{"formula": "Ru on the Ni site at the (111) twin boundary in MnP-type NiSi", "case": "1.14 nm² per solute atom", "xc": "r2SCAN meta-GGA", "remark": "not checked against measurements; the cut leaves faces that lie above the crystal's plain ones", "Rice-Wang change in cleavage work per impurity atom (negative when embrittling), impurity at its minimum-energy site on either cleaved surface [eV]": 0.23, "ΔW_sep (solute at its lowest-energy fracture-surface site) [J/m²]": 0.03, "ΔE_seg,surf vs substitutional site in bulk NiSi, most stable site on either fracture surface, negative if bound [eV]": -0.09}
{"formula": "Mg_Co at the Si-terminated CoSi2(111)/Ru(0001) coincidence interface", "case": "one solute per 0.86 nm² of interface, lattice-matched at 7:13 surface cells with a 5.2° twist, mismatch strain of 2% and 2% taken up by Ru", "xc": "DFT (PBEsol)", "remark": "the same calculation in r2SCAN missed its lab check; an idealized interface, with no sites tried inside the Ru; the conductor would break within itself first", "ΔW_sep per solute atom (Rice-Wang), solute on the CoSi2 fracture surface, negative for embrittlement [eV]": -0.31}
{"formula": "Ti substituting for Co at the coincidence interface of B20 CoSi(001) with O-terminated α-quartz SiO2(0001)", "case": "one solute atom per 1.54 nm², matched at 8:7 surface cells, rotated by 0°, SiO2 strained by 2.9% and 1.8%", "xc": "DFT (PBEsol)", "remark": "the same calculation in r2SCAN missed its lab check; an idealized interface, with no sites tried inside the SiO2; the partner has distorted; the host has moments that may be an artifact; the interface was relaxed in a higher electronic state; the conductor would break within itself first; the fracture surfaces are metastable; the bare oxygen-rich face may have a lower form", "ΔW_sep per solute atom (Rice-Wang), solute on the CoSi fracture surface, negative for embrittlement [eV]": 0.80}
{"formula": "Ni segregated at the Σ5 (210)[001] symmetric tilt grain boundary in bcc Mo", "case": "0.89 nm² per solute atom", "xc": "DFT (PBEsol)", "remark": "only its sign in r2SCAN was checked against measurements", "Rice-Wang change in cleavage work per impurity atom (negative when embrittling), impurity at its minimum-energy site on either cleaved surface [eV]": -0.11}
{"formula": "Ti at the Rh(111)/TiN(001) coincidence interface", "case": "solute coverage 1 atom per 1.00 nm², 16:11 coincidence cell, 4.3° rotation, TiN strained 2.4% and -0.8%", "xc": "RPBE", "remark": "the same calculation in r2SCAN missed its lab check; an idealized interface, with no sites tried inside the TiN", "change in ideal work of separation per segregant atom, Rice-Wang thermodynamic model, segregant on the Rh fracture surface (negative if embrittling) [eV]": -0.20}
{"formula": "Mg substituting for Al at the Σ5 (310)[001] symmetric tilt grain boundary in L12 Al3Sc", "case": "one solute atom per 1.06 nm²", "xc": "RPBE", "remark": "not checked against measurements", "Rice-Wang change in cleavage work per impurity atom (negative when embrittling), impurity at its minimum-energy site on either cleaved surface [eV]": -0.20}
{"formula": "Ge at the coincidence interface of Ru(0001) with Si-terminated 3C-SiC(111)", "case": "one solute atom per 0.76 nm², matched at 4:3 surface cells, rotated by 30°, SiC strained by 1.4% and 1.4%", "xc": "r2SCAN meta-GGA", "remark": "this method missed its lab check; an idealized interface, with no sites tried inside the SiC", "change in ideal work of separation per segregant atom, Rice-Wang thermodynamic model, segregant on the Ru fracture surface (negative if embrittling) [eV]": -1.00, "W_sep(segregated) − W_sep(clean), solute on the Ru free surface [J/m²]": -0.21}
{"formula": "Co segregated to the Rh(111)/Ru(0001) coherent interface", "case": "one solute per 0.75 nm² of interface, lattice-matched at 1:1 surface cells with a 0° twist, mismatch strain of -0.6% and -0.6% taken up by Ru", "xc": "r2SCAN meta-GGA", "remark": "this method missed its lab check; an idealized interface, with no sites tried inside the Ru; the host has moments that may be an artifact; the conductor would break within itself first", "change in ideal work of separation per segregant atom, Rice-Wang thermodynamic model, segregant on the Ru fracture surface (negative if embrittling) [eV]": 0.67, "W_sep(segregated) − W_sep(clean), solute on the Ru free surface [J/m²]": 0.14}